Relaxed structures from a DFT study of the reaction N2H4 → NHNH2* + H* (dissociative adsorption) on bare monoclinic WO3(001)

They can include metastable forms and reference structures, such as a clean host or a free molecule. Learned potentials proposed many of the starting structures, and made any amorphous part.

A slab (H4N2O96W32), relaxed in r2SCAN+rVV10 with the first 64 atoms held:
134
Lattice="10.4162 0 0 -0.0416 10.4161 0 0 0 30" pbc="T T F"
O 4.424 1.112 6
O 9.318 1.441 6.007
O 9.612 6.32 6
O 4.089 6.649 6.007
W 4.149 1.048 7.661
W 9.277 1.123 7.662
O 8.126 4.812 7.746
O 2.88 4.854 7.699
W 4.048 6.331 7.662
W 9.336 6.256 7.661
O 2.897 10.02 7.746
O 8.067 10.062 7.699
O 2.665 2.281 7.782
O 5.561 5.127 7.781
O 7.852 7.489 7.782
O 0.332 10.335 7.781
O 7.856 2.3 8.171
O 0.109 2.528 8.24
O 5.28 2.561 8.194
O 0.368 5.108 8.168
O 2.628 7.508 8.171
O 5.297 7.737 8.24
O 0.051 7.769 8.194
O 5.555 10.316 8.168
W 1.564 3.659 8.407
W 6.673 3.763 8.408
W 6.751 8.867 8.407
W 1.444 8.971 8.408
O 9.296 0.739 9.964
O 3.805 1.02 9.976
O 4.067 5.947 9.964
O 8.992 6.228 9.976
O 1.916 3.687 10.095
O 6.723 4.072 10.104
O 7.103 8.895 10.095
O 1.494 9.28 10.104
W 4.215 0.994 11.665
W 9.344 1.102 11.664
O 0.459 2.131 11.727
O 5.624 2.179 11.666
O 8.207 2.538 11.728
O 0.05 4.708 11.725
W 9.402 6.202 11.665
W 4.115 6.31 11.664
O 5.646 7.339 11.727
O 0.395 7.387 11.666
O 2.979 7.746 11.728
O 5.237 9.916 11.725
O 3.039 2.491 12.233
O 5.211 4.751 12.222
O 2.626 5.152 12.223
O 8.226 7.699 12.233
O -0.018 9.959 12.222
O 7.813 10.36 12.223
W 1.601 3.622 12.293
W 6.707 3.693 12.293
O 7.883 5.107 12.284
W 6.788 8.83 12.293
W 1.478 8.902 12.293
O 2.654 10.315 12.284
O 4.554 1.029 13.857
O 9.432 1.367 13.868
O 9.741 6.237 13.857
O 4.203 6.575 13.868
O 6.736 3.231 13.97
O 1.203 3.582 13.987
O 1.501 8.44 13.976
O 6.393 8.794 13.989
W 9.47 0.907 15.545
W 4.163 0.99 15.546
O 3.077 4.692 15.538
W 4.246 6.101 15.542
O 3.12 9.853 15.541
O 2.714 2.104 15.601
O 8.331 4.655 15.594
O 5.759 5.07 15.581
W 9.344 6.179 15.578
O 7.934 7.343 15.627
O 8.253 9.919 15.555
O 0.521 10.284 15.582
O 7.966 2.071 16.107
O 5.284 2.481 16.119
O 0.513 5.116 16.108
O 2.758 7.281 16.114
W 1.642 8.734 16.12
O 5.674 10.326 16.112
O 0.13 2.436 16.175
W 6.828 3.498 16.156
W 1.543 3.604 16.171
O 5.333 7.632 16.168
O 0.11 7.693 16.193
W 6.724 8.819 16.175
O 9.472 0.54 17.708
O 3.782 0.846 17.726
O 4.266 5.703 17.69
O 9.055 6.072 17.745
O 1.728 9.182 17.816
O 1.976 3.562 17.858
O 6.852 3.857 17.853
O 7.109 8.806 17.873
H 0.351 7.54 18.144
O 0.445 7.362 19.098
W 9.485 0.833 19.409
W 4.159 0.904 19.408
W 4.264 6.021 19.387
O 5.638 2.009 19.485
W 9.289 6.028 19.521
O 3.104 7.534 19.507
O 8.306 2.292 19.648
O 0.179 4.677 19.602
O 0.476 2.031 19.691
O 5.656 7.216 19.695
O 5.314 9.884 19.713
O 5.32 4.622 20.027
O 7.924 4.904 20.049
O 8.267 7.539 19.982
W 1.687 8.695 20.017
O 0.158 9.871 20.012
O 3.111 2.309 20.064
W 6.809 3.388 20.128
O 2.795 5.029 20.058
O 8.004 10.202 20.056
W 1.614 3.534 20.15
W 6.788 8.742 20.153
O 2.82 10.153 20.207
N 9.91 6.256 21.529
O 1.522 8.126 21.61
O 6.759 3.079 21.792
O 1.335 3.574 21.822
H 0.358 5.824 21.848
O 6.632 8.668 21.844
H 8.614 7.601 22.205
N 9.432 7.063 22.466
H 10.101 7.503 23.084

A slab (H4N2O96W32), relaxed in r2SCAN+rVV10 with the first 64 atoms held:
134
Lattice="10.4162 0 0 -0.0416 10.4161 0 0 0 30" pbc="T T F"
O 4.424 1.112 6
O 9.318 1.441 6.007
O 9.612 6.32 6
O 4.089 6.649 6.007
W 4.149 1.048 7.661
W 9.277 1.123 7.662
O 8.126 4.812 7.746
O 2.88 4.854 7.699
W 4.048 6.331 7.662
W 9.336 6.256 7.661
O 2.897 10.02 7.746
O 8.067 10.062 7.699
O 2.665 2.281 7.782
O 5.561 5.127 7.781
O 7.852 7.489 7.782
O 0.332 10.335 7.781
O 7.856 2.3 8.171
O 0.109 2.528 8.24
O 5.28 2.561 8.194
O 0.368 5.108 8.168
O 2.628 7.508 8.171
O 5.297 7.737 8.24
O 0.051 7.769 8.194
O 5.555 10.316 8.168
W 1.564 3.659 8.407
W 6.673 3.763 8.408
W 6.751 8.867 8.407
W 1.444 8.971 8.408
O 9.296 0.739 9.964
O 3.805 1.02 9.976
O 4.067 5.947 9.964
O 8.992 6.228 9.976
O 1.916 3.687 10.095
O 6.723 4.072 10.104
O 7.103 8.895 10.095
O 1.494 9.28 10.104
W 4.215 0.994 11.665
W 9.344 1.102 11.664
O 0.459 2.131 11.727
O 5.624 2.179 11.666
O 8.207 2.538 11.728
O 0.05 4.708 11.725
W 9.402 6.202 11.665
W 4.115 6.31 11.664
O 5.646 7.339 11.727
O 0.395 7.387 11.666
O 2.979 7.746 11.728
O 5.237 9.916 11.725
O 3.039 2.491 12.233
O 5.211 4.751 12.222
O 2.626 5.152 12.223
O 8.226 7.699 12.233
O -0.018 9.959 12.222
O 7.813 10.36 12.223
W 1.601 3.622 12.293
W 6.707 3.693 12.293
O 7.883 5.107 12.284
W 6.788 8.83 12.293
W 1.478 8.902 12.293
O 2.654 10.315 12.284
O 4.554 1.029 13.857
O 9.432 1.367 13.868
O 9.741 6.237 13.857
O 4.203 6.575 13.868
O 6.735 3.237 13.972
O 1.204 3.585 13.987
O 1.495 8.441 13.977
O 6.394 8.793 13.988
W 9.465 0.912 15.548
W 4.161 0.985 15.547
O 3.074 4.698 15.544
W 4.242 6.108 15.545
O 3.111 9.857 15.546
O 2.717 2.108 15.604
O 8.329 4.662 15.598
O 5.755 5.073 15.586
W 9.346 6.178 15.568
O 7.938 7.345 15.63
O 8.249 9.924 15.554
O 0.515 10.281 15.59
O 7.966 2.08 16.106
O 5.284 2.482 16.128
O 0.506 5.118 16.116
O 2.755 7.286 16.109
W 1.63 8.735 16.131
O 5.673 10.328 16.111
O 0.132 2.437 16.17
W 6.818 3.503 16.166
W 1.544 3.605 16.175
O 5.333 7.635 16.167
O 0.104 7.683 16.208
W 6.726 8.82 16.179
O 9.466 0.554 17.706
O 3.785 0.842 17.73
O 4.265 5.723 17.695
O 9.032 6.065 17.758
O 1.723 9.169 17.826
O 1.968 3.558 17.861
O 6.857 3.872 17.859
O 7.111 8.807 17.874
H 0.41 7.493 18.186
O 0.444 7.347 19.148
W 9.468 0.846 19.41
W 4.15 0.898 19.416
W 4.251 6.038 19.394
O 5.608 2.039 19.51
W 9.276 6.014 19.505
O 3.089 7.535 19.538
O 8.279 2.287 19.638
O 0.176 4.682 19.597
O 0.455 2.043 19.715
O 5.647 7.242 19.706
O 5.329 9.904 19.729
O 5.344 4.659 20.05
O 2.807 5.015 20.048
O 8.268 7.527 19.994
O 0.164 9.882 20.011
O 3.087 2.298 20.079
O 7.964 4.896 20.083
W 1.671 8.708 20.06
O 8.015 10.193 20.065
W 6.783 3.388 20.151
W 1.612 3.53 20.165
W 6.785 8.74 20.169
O 2.829 10.148 20.229
N 9.927 6.257 21.594
O 1.51 8.155 21.658
O 6.769 3.076 21.813
O 1.333 3.603 21.837
O 6.647 8.668 21.863
H 0.348 5.807 21.957
H 8.571 7.58 22.203
N 9.36 7.016 22.501
H 9.891 7.297 23.312

A slab (H4N2O96W32), relaxed in r2SCAN+rVV10 with the first 64 atoms held:
134
Lattice="10.4162 0 0 -0.0416 10.4161 0 0 0 30" pbc="T T F"
O 4.424 1.112 6
O 9.318 1.441 6.007
O 9.612 6.32 6
O 4.089 6.649 6.007
W 4.149 1.048 7.661
W 9.276 1.123 7.662
O 8.126 4.812 7.746
O 2.88 4.854 7.699
W 4.048 6.331 7.662
W 9.336 6.256 7.661
O 2.897 10.02 7.746
O 8.067 10.062 7.699
O 2.665 2.281 7.782
O 5.56 5.126 7.781
O 7.852 7.489 7.782
O 0.332 10.335 7.781
O 7.856 2.3 8.171
O 0.109 2.528 8.24
O 5.28 2.56 8.194
O 0.368 5.108 8.168
O 2.628 7.508 8.171
O 5.297 7.736 8.24
O 0.051 7.768 8.194
O 5.555 10.316 8.168
W 1.564 3.659 8.407
W 6.672 3.763 8.408
W 6.751 8.867 8.407
W 1.444 8.971 8.408
O 9.296 0.739 9.964
O 3.805 1.02 9.976
O 4.067 5.947 9.964
O 8.992 6.228 9.976
O 1.916 3.687 10.095
O 6.723 4.072 10.104
O 7.103 8.895 10.095
O 1.494 9.28 10.104
W 4.214 0.994 11.665
W 9.344 1.102 11.664
O 0.459 2.131 11.727
O 5.624 2.179 11.666
O 8.207 2.538 11.728
O 0.05 4.708 11.725
W 9.402 6.202 11.665
W 4.115 6.31 11.664
O 5.646 7.339 11.727
O 0.395 7.387 11.666
O 2.978 7.746 11.728
O 5.237 9.916 11.725
O 3.039 2.491 12.233
O 5.211 4.751 12.222
O 2.626 5.152 12.223
O 8.226 7.699 12.233
O -0.018 9.959 12.222
O 7.813 10.36 12.223
W 1.601 3.622 12.293
W 6.707 3.694 12.293
O 7.883 5.107 12.284
W 6.788 8.83 12.293
W 1.478 8.902 12.293
O 2.654 10.315 12.284
O 4.554 1.029 13.857
O 9.432 1.367 13.868
O 9.741 6.237 13.857
O 4.203 6.575 13.868
O 6.745 3.25 13.977
O 1.195 3.594 13.988
O 1.518 8.464 13.977
O 6.382 8.805 13.986
W 9.472 0.917 15.548
W 4.147 0.995 15.544
O 3.075 4.712 15.547
W 4.246 6.127 15.547
O 8.248 9.931 15.54
O 2.703 2.116 15.555
O 8.326 4.668 15.635
O 5.753 5.088 15.6
W 9.337 6.204 15.57
O 7.909 7.345 15.604
O 3.099 9.876 15.623
O 0.516 10.293 15.616
O 7.959 2.081 16.12
O 5.279 2.503 16.098
O 0.498 5.111 16.138
O 2.742 7.286 16.116
O 0.078 7.705 16.106
O 5.665 10.346 16.121
O 0.121 2.447 16.185
W 6.82 3.509 16.166
W 1.552 3.612 16.154
O 5.32 7.658 16.168
W 1.604 8.716 16.176
W 6.722 8.842 16.164
O 9.445 0.526 17.717
O 3.794 1.003 17.74
O 4.259 5.761 17.707
O 9.056 6.196 17.749
O 2.023 3.504 17.833
O 6.833 3.869 17.873
O 7.127 8.839 17.853
O 1.658 9.091 17.878
H 9.974 3.887 18.737
O 0.079 4.515 19.26
W 9.468 0.835 19.414
W 4.158 0.948 19.423
W 4.262 6.073 19.404
W 9.329 6.273 19.497
O 0.489 7.253 19.547
O 8.346 2.375 19.592
O 5.679 7.269 19.637
O 5.302 9.936 19.585
O 0.506 2.009 19.667
O 5.634 2.084 19.666
O 3.128 7.564 19.672
O 2.741 5.042 19.962
O 8.002 5.02 20.028
O 8.27 7.682 19.972
O 0.123 9.869 20.032
W 1.656 3.507 20.107
W 6.865 3.492 20.122
O 5.339 4.707 20.086
W 1.651 8.693 20.143
W 6.733 8.816 20.14
O 2.802 10.213 20.138
O 7.954 10.294 20.086
O 3.12 2.36 20.177
N 9.912 5.966 21.57
O 1.245 3.669 21.748
O 6.977 3.26 21.805
O 1.582 8.335 21.802
O 6.461 8.759 21.808
H 0.388 6.331 21.905
H 8.511 4.696 22.189
N 9.359 5.183 22.464
H 9.946 4.761 23.171
